formula; symmetry; system; functional; remark; result
Li6Ac2AsP3; Cm; -; PET-OMat-S (machine-learned potential); -; "polycrystalline transverse sound velocity 2.822 km s⁻¹; Debye temperature (elastic) 345.5 K"
InGa4NAs4; Cm, No. 8; neutral v_As (site 4 of 4), 30-atom cell; LDA; doubtful; "net spin magnetic moment per cell 0.000 Bohr magnetons; maximum local spin moment 0.000 Bohr magnetons"
Pt5Se9Te; P1, No. 1; neutral v_Pt (site 2 of 5), 30-atom cell, from the pure elements; rVV10; -; E_form 2.4 eV
lead cadmium sulfide (Pb3Cd2S5); C2/m, No. 12; neutral v_S (site 2 of 3), 30-atom cell, from the pure elements; r²SCAN; -; E_form 2.6 eV
Nb5Te4; I4/m; Sn substituting for Nb (12-fold site), 1 in 15; WC; -; D(E) averaged from about 0.4 eV below to about 0.4 eV above E_F 0.608 states/eV per atom
rubidium sodium ruthenium fluoride (Rb2NaRuF6); Fm-3m, No. 225; neutral F_i, 30-atom cell, from the pure elements; LDA; doubtful: it includes the strain energy of another functional's geometry; E_form -2.1 eV
Ga2PSb; P3m1; (11-20) surface, 6.1 Å film; r2SCAN+rVV10; -; IP 5.3 eV
orthorhombic SiS2; -; Pb_Si, 25% Pb; mBJ; -; computed highest occupied to lowest unoccupied eigenvalue gap 1.844 eV